formula & symmetry & system & method & remark & result \\
\hline
B4CaNb(11-20) & P6/mmm & 4.6 Å thick film & LDA & doubtful: it includes the strain energy of another functional's geometry & surface energy 3.08 J m⁻² \\
SrScPd2Al & I-4m2 & neutral Sr interstitial, 25-atom cell & HSE06 & - & electronic DOS in a window of about ±0.4 eV centered on the Fermi energy 0.546 states/eV per atom \\
SbSc3Se2 & C2/c & S_Se defect (site 1 of 2), substitution level 1/12 & r2SCAN & - & electronic DOS in a window of about ±0.4 eV centered on the Fermi energy 0.509 states/eV per atom \\
AsCuPd5 & P4/mmm & Va_Pd× defect (11-fold site), calculated in a cell of 28 atoms & r²SCAN+SOC & - & electronic DOS in a window of about ±0.4 eV centered on the Fermi energy 0.541 states/eV per atom \\
CSeTiZr & P6_3mc & Ti_Zr× defect, 32-atom cell, chemical potentials of the pure elements & r2SCAN & - & defect formation enthalpy ΔH_f 0.45 eV \\
scheelite-type O4RbRe(001) & - & 16.2 Å thick film & AM05 & - & calculated minimum direct energy gap 4.187 eV \\
BaF12V2 & P1 & 2D slab, 2 ML & HSE06+D3(BJ) & - & calculated energy gap 4.98 eV \\
CoCu3Al4 & P4/mmm & (110) surface, 6.2 Å film & r2SCAN & - & surface energy 1.37 J m⁻² \\
B4Mg & Pnma & Pb_B defect (4-fold site), substitution level 1/32 & LDA & doubtful: it includes the strain energy of another functional's geometry & substitution energy 6.05 eV \\
Cd2LaMg2Sr3 & I4mm & - & PBEsol & - & calculated energy gap 0.00 eV \\
CdS3SeZn3 & P3m1 & Va_S× defect (site 3 of 6), 48-atom cell, chemical potentials of the pure elements & HSE06 & - & defect formation enthalpy ΔH_f 3.70 eV \\
Fe3SiW2(10-10) & P6_3/mmc & 4.1 Å thick film & PBEsol & - & electron work function 4.69 eV \\
Nb2Pd9V & P4/mmm & Va_Nb× defect, 24-atom cell, chemical potentials of the pure elements & r2SCAN & doubtful & defect formation enthalpy ΔH_f 1.48 eV \\
Hf2Se10V2Zr & C2/m & 2D slab, 2 ML & rVV10 & doubtful & spin polarization ratio near the Fermi energy 78.04 % \\
Mg2Mn2SeTe3 & Fmm2 & - & HSE06 & not the ground state & calculated energy gap 2.22 eV \\
In4Se8Sn & R3m & I_Se defect (next to 3 In), substitution level 1/16 & PBEsol & - & substitution energy -0.48 eV \\
ZrInSb2 & Amm2 & neutral In-on-Zr antisite, 24-atom cell, from the pure elements & r2SCAN & - & defect formation enthalpy ΔH_f 2.58 eV \\
Co3Ru & P-3m1 & - & SevenNet-0 (machine-learned potential) & - & cell volume per atom 12.0 Å^3/atom \\
Ir2Mg2Si & P4/mbm & - & PBEsol & - & lowest zone-center optical phonon frequency (negative if imaginary) 76.79 cm^-1 \\
Al2Ga3In3P8 & P-4 & P_Ga× defect (site 2 of 2), 32-atom cell, chemical potentials of the pure elements & HSE06 & doubtful: it includes the strain energy of another functional's geometry & defect formation enthalpy ΔH_f 3.15 eV \\
N7Nb2Ti3W2 & P3m1 & Pb_W defect (site 2 of 2), x_Pb = 25% & r2SCAN & - & electronic DOS in a window of about ±0.4 eV centered on the Fermi energy 0.374 states/eV per atom \\
As2La2Rh & P6_3/mmc & Ru_Rh defect, substitution level 1/6 & r2SCAN & - & electronic DOS in a window of about ±0.4 eV centered on the Fermi energy 0.454 states/eV per atom \\
CdZnGeO4 & I212121 & - & PBEsol & - & calculated maximum bandgap in the neighbourhood of the Fermi energy 1.505 eV; calculated E_gap (HOMO-LUMO) 1.505 eV \\
AgCu7 & P-6m2 & - & r2SCAN & - & cell volume per atom 12.3 Å^3/atom \\